Calculated properties

Within PBEsol, Tl2ZrF6 (thallium zirconium fluoride) (No. 164) ((0001)-plane biaxial strain: +1%) (remark: without LO-TO splitting) is found to have a top zone-centre optical mode of 563 cm⁻¹.

Ta3Ru (Immm) was studied in PET-OMat-S (machine-learned potential) (remark: without LO-TO splitting), where its top zone-centre optical mode equals 209 cm⁻¹.